Computed values

crystal  symmetry  method  remark  enthalpy of mixing ΔH$_{mix}$ from the I4/mmm end members Au$_3$Ag and Au$_3$Li [meV per atom]
Au6LiAg  Cmmm  WC  doubtful: it includes the strain energy of another functional's geometry  3.355